Calculated properties

binary-encounter-Bethe (BEB) theory on G0W0 levels//ωB97X-D3(BJ) predicts that gaseous N2H (name: diazenyl radical) (remark: not checked against measurements) has an electron-impact ionization rate coefficient (Maxwellian electrons, kT = 2 eV) of 7.1e-17 m³/s, an electron-impact ionization rate coefficient (Maxwellian electrons, kT = 3 eV) of 5.5e-16 m³/s, an electron-impact ionization rate coefficient (Maxwellian electrons, kT = 5 eV) of 3.7e-15 m³/s and an electron-impact ionization rate coefficient (Maxwellian electrons, kT = 10 eV) of 2.1e-14 m³/s.

binary-encounter-Bethe (BEB) theory on G0W0 levels//ωB97X-D3(BJ) gives gaseous Ru(C4H6)(CO) (name: (butadiene)(carbonyl)ruthenium) (remark: not checked against measurements) an electron-impact ionization rate coefficient (Maxwellian electrons, kT = 2 eV) of 1.3e-15 m³/s, an electron-impact ionization rate coefficient (Maxwellian electrons, kT = 3 eV) of 7.4e-15 m³/s, an electron-impact ionization rate coefficient (Maxwellian electrons, kT = 5 eV) of 3.8e-14 m³/s and an electron-impact ionization rate coefficient (Maxwellian electrons, kT = 10 eV) of 1.7e-13 m³/s.